* GeSiS3 (P21/c): HSE06 hybrid DFT volume 26 Å³/atom
* MnNiRhSn (211) surface (F-43m): r2SCAN meta-GGA surface energy 1.6 J/m2